First-principles data

* Y3InN in Pm-3m, +1.5% biaxial strain in the (001) plane: HSE06 D(E) averaged from about 0.2 eV below to about 0.2 eV above EF 0.363 states/eV per atom, E(ε) − E(0) 6.189 meV atom⁻¹, avg. in-plane stress (+ = tension) 2.892 GPa
* BeCd4Te5 in I-4, at 2 GPa: WC average volume per atom 29.9 Å3/atom
* ordered InAs0.25P0.25Sb0.5 in Cm, No. 8: WC average volume per atom 30.3 Å3/atom
* ordered V2Si0.25Ge0.75 in P422, No. 89: MACE-MPA-0 (machine-learned potential) shear modulus (VRH average) 57.61 GPa, Young's modulus E in the Hill approximation 152.6 GPa, elastic constant C11 224.0 GPa, elastic constant C12 143.6 GPa, elastic constant C13 94.42 GPa, elastic constant C33 203.4 GPa